| Formula | Space group | Case | Method | Energy of formation [eV/atom] | measured |
|---|---|---|---|---|---|
| HfO(ClO2)2 | C2 | no spin | r²SCAN | -1.12 | - |
| RbAuBr2Cl | C2/m | - | r2SCAN+rVV10 | -1.06 | - |
| garnet-type Na1.5Li1.5CrF6 | - | - | r2SCAN+U | -3.13 | - |
| wurtzite-derived zinc antimony nitride | Cmc2_1 | - | HSE | 0.12 | - |
| ordered K0.5Na0.5MgAs | P4mm | - | r2SCAN+rVV10 | -0.80 | - |
| Ba3TlN | P6_3/mmc | - | GGA-PBEsol | -0.51 | - |
| AlTiO3(OH) | Pm | - | r²SCAN | -2.81 | - |
| RbBrCl2 | Pnma | - | r2SCAN+rVV10 | -1.29 | RbBrCl2 (phase not stated): formation enthalpy = -116.2 kcal/mol (298 K) |
| Ag3CuBr4 | P-43m | - | r2SCAN+rVV10 | -0.34 | - |
| CsScTe2 | R-3m | - | r2SCAN+rVV10 | -1.48 | - |
| CuIn5Te8 | P-42m | - | r2SCAN+rVV10 | -0.40 | - |
| SrCo2GeSi | I4mm | - | GGA-PBEsol | -0.53 | - |
| gallium arsenate | I4_1md | - | HSE | -1.47 | GaAsO4 (P3121): formation enthalpy = -240.6 kcal/mol (298 K) |
| Bi2OS2 | P4/nmm | - | r2SCAN+D4 | -0.78 | - |
| NaMg2GeN2 | P2_1/m | - | r2SCAN+rVV10 | -0.40 | - |
| BaNi2B2C2 | I4/mmm | - | GGA-PBE | -0.10 | - |
| Na2Tl2SiTe4 | C2/c | - | r2SCAN+rVV10 | -0.55 | - |
| Rh2Si | Pnma | - | r²SCAN | -0.75 | - |
| SrRh6As4 | P-6m2 | - | r²SCAN | -0.68 | - |
| V2OBr4 | C2/m | - | r2SCAN+U+rVV10 | -1.40 | - |
| YCuCl4 | I4_1/a | - | r2SCAN+D4 | -1.97 | - |
| Ta2Si2N5 | P-6m2 | - | r2SCAN+rVV10 | -1.26 | - |
| ordered GaSn0.5Si0.5S3 | P1 | - | r2SCAN+rVV10 | -0.73 | - |
| Li3H2 | R-3m | - | vdW-DF3-opt2 | -0.36 | - |
| Li2CaZn | Fm-3m | - | GGA-PBEsol | -0.02 | - |
| WMnP | Pnma | - | r²SCAN | -0.31 | - |
| LiNiAs | Pnma | - | r²SCAN | -0.58 | - |
| lithium hexafluorogermanate | P-31m | - | r2SCAN+D4 | -2.98 | - |
| Na2Ta2O5F2 | P21 | - | r²SCAN | -3.07 | - |
| Ba3Cu2(CN2)N2 | P-4m2 | - | r²SCAN | -0.61 | - |
| Na4H2O | R-3m | - | rev-vdW-DF2 | -0.67 | - |
| Li6AlCrO4F4 | P2/c | - | r2SCAN+U | -2.95 | - |